[r2SCAN+rVV10//rev-vdW-DF2] RuO(CH2CHCHCH2) on Ru(0001) (remark: the same calculation in rev-vdW-DF2 missed its lab check): formation energy relative to Ru(s), CH4(g), H2O(g) and H2(g) = 3.60 eV